DFT results

Chevrel-phase Mo₆AgS₈, r2SCAN lattice parameters and atomic positions / LAK / product ρλ of resistivity and mean free path (constant mean free path, along a) 37.1 ×10⁻¹⁶ Ω m² / product ρλ of resistivity and mean free path (constant mean free path, along c) 28.6 ×10⁻¹⁶ Ω m² / product ρλ of resistivity and mean free path (constant mean free path, from the conductivity's mean over directions) 33.8 ×10⁻¹⁶ Ω m²
orthorhombic CuHf₂Ge₄ (space group Cmcm, orthorhombic), r2SCAN-relaxed structure, c < a < b / LAK / product ρλ of resistivity and mean free path (constant mean free path, along a) 16.7 ×10⁻¹⁶ Ω m² / product ρλ of resistivity and mean free path (constant mean free path, along b) 46.4 ×10⁻¹⁶ Ω m² / product ρλ of resistivity and mean free path (constant mean free path, along c) 19.6 ×10⁻¹⁶ Ω m² / product ρλ of resistivity and mean free path (constant mean free path, from the conductivity's mean over directions) 22.6 ×10⁻¹⁶ Ω m²
orthorhombic Mo₂BC (space group Cmcm, orthorhombic), r2SCAN-relaxed structure, c < a < b / hybrid DFT (HSE06) (remark: the lattice has imaginary phonons at 295 K in one or more functionals) / product ρλ of resistivity and mean free path (constant mean free path, along a) 8.70 ×10⁻¹⁶ Ω m² / product ρλ of resistivity and mean free path (constant mean free path, along b) 25.6 ×10⁻¹⁶ Ω m² / product ρλ of resistivity and mean free path (constant mean free path, along c) 9.23 ×10⁻¹⁶ Ω m² / product ρλ of resistivity and mean free path (constant mean free path, from the conductivity's mean over directions) 11.4 ×10⁻¹⁶ Ω m²
orthorhombic CuHf₂Si₄ (space group Cmcm, orthorhombic), r2SCAN-relaxed structure, c < a < b / hybrid DFT (HSE06) / product ρλ of resistivity and mean free path (constant mean free path, along a) 16.1 ×10⁻¹⁶ Ω m² / product ρλ of resistivity and mean free path (constant mean free path, along b) 52.3 ×10⁻¹⁶ Ω m² / product ρλ of resistivity and mean free path (constant mean free path, along c) 20.4 ×10⁻¹⁶ Ω m² / product ρλ of resistivity and mean free path (constant mean free path, from the conductivity's mean over directions) 23.1 ×10⁻¹⁶ Ω m²
monoclinic Al₉Ir₂ (space group P2₁/c, monoclinic), relaxed using the r2SCAN functional, a the shortest axis and c the longest / DFT (PBEsol) / product ρλ of resistivity and mean free path (constant mean free path, from the conductivity's mean over directions) 29.1 ×10⁻¹⁶ Ω m²
hexagonal AlAuLu (space group P6̄2m, hexagonal), r2SCAN lattice parameters and atomic positions / DFT (PBEsol) / product ρλ of resistivity and mean free path (constant mean free path, along a) 22.3 ×10⁻¹⁶ Ω m² / product ρλ of resistivity and mean free path (constant mean free path, along c) 10.8 ×10⁻¹⁶ Ω m² / product ρλ of resistivity and mean free path (constant mean free path, from the conductivity's mean over directions) 16.4 ×10⁻¹⁶ Ω m²
hexagonal OsScGe (space group P6̄2m, hexagonal), r2SCAN lattice parameters and atomic positions / r²SCAN + SOC / product ρλ of resistivity and mean free path (constant mean free path, along a) 340 ×10⁻¹⁶ Ω m² / product ρλ of resistivity and mean free path (constant mean free path, along c) 13.1 ×10⁻¹⁶ Ω m² / product ρλ of resistivity and mean free path (constant mean free path, from the conductivity's mean over directions) 36.6 ×10⁻¹⁶ Ω m²
B2 PdCu (space group Pm-3m) / hybrid DFT (HSE06) (remark: not checked against measurements) / product ρλ of resistivity and mean free path (constant mean free path) 12.4 ×10⁻¹⁶ Ω m²
orthorhombic Ni₄YSi (space group Cmmm, orthorhombic), r2SCAN-relaxed structure, c < a < b / DFT (PBEsol) / product ρλ of resistivity and mean free path (constant mean free path, along a) 14.5 ×10⁻¹⁶ Ω m² / product ρλ of resistivity and mean free path (constant mean free path, along b) 9.44 ×10⁻¹⁶ Ω m² / product ρλ of resistivity and mean free path (constant mean free path, along c) 10.3 ×10⁻¹⁶ Ω m² / product ρλ of resistivity and mean free path (constant mean free path, from the conductivity's mean over directions) 11.0 ×10⁻¹⁶ Ω m²
B20 GaPd, r2SCAN lattice parameters and atomic positions / LAK / product ρλ of resistivity and mean free path (constant mean free path) 15.8 ×10⁻¹⁶ Ω m²
D022 Pd₃Nb (space group I4/mmm, tetragonal) / r²SCAN + SOC (remark: not checked against measurements) / product ρλ of resistivity and mean free path (constant mean free path, along a) 11.7 ×10⁻¹⁶ Ω m² / product ρλ of resistivity and mean free path (constant mean free path, along c) 19.6 ×10⁻¹⁶ Ω m² / product ρλ of resistivity and mean free path (constant mean free path, averaged over directions) 13.5 ×10⁻¹⁶ Ω m²
hexagonal AlNiHf (space group P6̄2m, hexagonal), r2SCAN lattice parameters and atomic positions / hybrid DFT (HSE06) / product ρλ of resistivity and mean free path (constant mean free path, along a) 166 ×10⁻¹⁶ Ω m² / product ρλ of resistivity and mean free path (constant mean free path, along c) 8.89 ×10⁻¹⁶ Ω m² / product ρλ of resistivity and mean free path (constant mean free path, from the conductivity's mean over directions) 24.1 ×10⁻¹⁶ Ω m²
hexagonal RuZr₅Sb₃ (space group P6₃/mcm, hexagonal), r2SCAN lattice parameters and atomic positions / DFT (r2SCAN) / product ρλ of resistivity and mean free path (constant mean free path, along a) 26.3 ×10⁻¹⁶ Ω m² / product ρλ of resistivity and mean free path (constant mean free path, along c) 13.7 ×10⁻¹⁶ Ω m² / product ρλ of resistivity and mean free path (constant mean free path, from the conductivity's mean over directions) 20.1 ×10⁻¹⁶ Ω m²
hexagonal Be₂Hf (space group P6/mmm, hexagonal), r2SCAN lattice parameters and atomic positions / DFT (r2SCAN) (remark: the lattice has imaginary phonons at 295 K in one or more functionals) / product ρλ of resistivity and mean free path (constant mean free path, along a) 10.5 ×10⁻¹⁶ Ω m² / product ρλ of resistivity and mean free path (constant mean free path, along c) 7.02 ×10⁻¹⁶ Ω m² / product ρλ of resistivity and mean free path (constant mean free path, from the conductivity's mean over directions) 9.02 ×10⁻¹⁶ Ω m²
hexagonal InPdLu (space group P6̄2m, hexagonal) / r²SCAN + SOC (remark: not checked against measurements) / product ρλ of resistivity and mean free path (constant mean free path, along a) 23.6 ×10⁻¹⁶ Ω m² / product ρλ of resistivity and mean free path (constant mean free path, along c) 9.34 ×10⁻¹⁶ Ω m² / product ρλ of resistivity and mean free path (constant mean free path, averaged over directions) 15.7 ×10⁻¹⁶ Ω m²
rock-salt HfN (space group Fm-3m) / LAK (remark: not checked against measurements) / product ρλ of resistivity and mean free path (constant mean free path) 6.63 ×10⁻¹⁶ Ω m²
B20 AlPt / DFT (r2SCAN) (remark: not checked against measurements) / product ρλ of resistivity and mean free path (constant mean free path) 37.3 ×10⁻¹⁶ Ω m²
Heusler AlHfPd₂ (space group Fm3̄m, cubic), r2SCAN lattice parameters and atomic positions / LAK (remark: the lattice has imaginary phonons at 295 K in one or more functionals) / product ρλ of resistivity and mean free path (constant mean free path) 11.9 ×10⁻¹⁶ Ω m²
C14 Laves phase Na2Ba (space group P63/mmc), r2SCAN structure / DFT (r2SCAN) (remark: a lower, magnetic state may exist) / product ρλ of resistivity and mean free path (constant mean free path, along a) 33.3 ×10⁻¹⁶ Ω m² / product ρλ of resistivity and mean free path (constant mean free path, along c) 55.5 ×10⁻¹⁶ Ω m² / product ρλ of resistivity and mean free path (constant mean free path, from the conductivity's mean over directions) 38.4 ×10⁻¹⁶ Ω m²
hexagonal Hg₃Y (space group P6₃/mmc, hexagonal), r2SCAN lattice parameters and atomic positions / r²SCAN + SOC / product ρλ of resistivity and mean free path (constant mean free path, along a) 13.8 ×10⁻¹⁶ Ω m² / product ρλ of resistivity and mean free path (constant mean free path, along c) 15.3 ×10⁻¹⁶ Ω m² / product ρλ of resistivity and mean free path (constant mean free path, from the conductivity's mean over directions) 14.3 ×10⁻¹⁶ Ω m²
cubic PbSc₃C (space group Pm3̄m, cubic), r2SCAN lattice parameters and atomic positions / hybrid DFT (HSE06) / product ρλ of resistivity and mean free path (constant mean free path) 20.0 ×10⁻¹⁶ Ω m²
LiPt7 (space group Fm-3m) / LAK (remark: not checked against measurements) / product ρλ of resistivity and mean free path (constant mean free path) 5.47 ×10⁻¹⁶ Ω m²
Hf2Al (space group I4/mcm), r2SCAN structure / r²SCAN + SOC / product ρλ of resistivity and mean free path (constant mean free path, along a) 18.7 ×10⁻¹⁶ Ω m² / product ρλ of resistivity and mean free path (constant mean free path, along c) 9.07 ×10⁻¹⁶ Ω m² / product ρλ of resistivity and mean free path (constant mean free path, from the conductivity's mean over directions) 13.8 ×10⁻¹⁶ Ω m²
orthorhombic NiNbGe (space group Pnma, orthorhombic), r2SCAN-optimized geometry with lattice parameters b < a < c / LAK / product ρλ of resistivity and mean free path (constant mean free path, along a) 13.6 ×10⁻¹⁶ Ω m² / product ρλ of resistivity and mean free path (constant mean free path, along b) 29.7 ×10⁻¹⁶ Ω m² / product ρλ of resistivity and mean free path (constant mean free path, along c) 21.1 ×10⁻¹⁶ Ω m² / product ρλ of resistivity and mean free path (constant mean free path, from the conductivity's mean over directions) 19.4 ×10⁻¹⁶ Ω m²
rhombohedral Ni₃Se₂, r2SCAN lattice parameters and atomic positions / DFT (PBEsol) / product ρλ of resistivity and mean free path (constant mean free path, along a) 18.9 ×10⁻¹⁶ Ω m² / product ρλ of resistivity and mean free path (constant mean free path, along c) 19.0 ×10⁻¹⁶ Ω m² / product ρλ of resistivity and mean free path (constant mean free path, from the conductivity's mean over directions) 18.9 ×10⁻¹⁶ Ω m²
orthorhombic Ga₈Rh₃Y₃ (space group Immm, orthorhombic), relaxed using the r2SCAN functional, a the shortest axis and c the longest / DFT (r2SCAN) / product ρλ of resistivity and mean free path (constant mean free path, along a) 18.9 ×10⁻¹⁶ Ω m² / product ρλ of resistivity and mean free path (constant mean free path, along b) 16.3 ×10⁻¹⁶ Ω m² / product ρλ of resistivity and mean free path (constant mean free path, along c) 30.7 ×10⁻¹⁶ Ω m² / product ρλ of resistivity and mean free path (constant mean free path, from the conductivity's mean over directions) 20.4 ×10⁻¹⁶ Ω m²
hexagonal Ga₃Nb₂Hf₃ (space group P6₃/mcm, hexagonal), r2SCAN lattice parameters and atomic positions / DFT (r2SCAN) / product ρλ of resistivity and mean free path (constant mean free path, along a) 34.6 ×10⁻¹⁶ Ω m² / product ρλ of resistivity and mean free path (constant mean free path, along c) 26.1 ×10⁻¹⁶ Ω m² / product ρλ of resistivity and mean free path (constant mean free path, from the conductivity's mean over directions) 31.2 ×10⁻¹⁶ Ω m²
hexagonal Sn₃Ba (space group P6₃/mmc, hexagonal), r2SCAN lattice parameters and atomic positions / r²SCAN + SOC / product ρλ of resistivity and mean free path (constant mean free path, along a) 53.8 ×10⁻¹⁶ Ω m² / product ρλ of resistivity and mean free path (constant mean free path, along c) 8.68 ×10⁻¹⁶ Ω m² / product ρλ of resistivity and mean free path (constant mean free path, from the conductivity's mean over directions) 19.7 ×10⁻¹⁶ Ω m²
hexagonal BiCuCa (space group P6₃/mmc, hexagonal), r2SCAN lattice parameters and atomic positions / DFT (r2SCAN) (remark: without dispersion, so weakly bound layers or chains may lie too far apart; its Fermi surface is small, so slight doping could change this greatly; it has a gap, or nearly one, in some functional, so may be no metal) / product ρλ of resistivity and mean free path (constant mean free path, along a) 451 ×10⁻¹⁶ Ω m² / product ρλ of resistivity and mean free path (constant mean free path, along c) 1650 ×10⁻¹⁶ Ω m² / product ρλ of resistivity and mean free path (constant mean free path, from the conductivity's mean over directions) 595 ×10⁻¹⁶ Ω m²
Hf2PdH2 (space group I4/mmm), r2SCAN structure / r²SCAN + SOC / product ρλ of resistivity and mean free path (constant mean free path, along a) 8.92 ×10⁻¹⁶ Ω m² / product ρλ of resistivity and mean free path (constant mean free path, along c) 8.72 ×10⁻¹⁶ Ω m² / product ρλ of resistivity and mean free path (constant mean free path, from the conductivity's mean over directions) 8.85 ×10⁻¹⁶ Ω m²
cubic Ru₄LaP₁₂ (space group Im3̄, cubic), r2SCAN lattice parameters and atomic positions / r²SCAN + SOC / product ρλ of resistivity and mean free path (constant mean free path) 50.7 ×10⁻¹⁶ Ω m²
tetragonal SnNi₂Hf₂ (space group P4/mbm, tetragonal) / hybrid DFT (HSE06) (remark: not checked against measurements; the lattice has imaginary phonons at 295 K in one or more functionals) / product ρλ of resistivity and mean free path (constant mean free path, along a) 47.7 ×10⁻¹⁶ Ω m² / product ρλ of resistivity and mean free path (constant mean free path, along c) 8.00 ×10⁻¹⁶ Ω m² / product ρλ of resistivity and mean free path (constant mean free path, averaged over directions) 18.0 ×10⁻¹⁶ Ω m²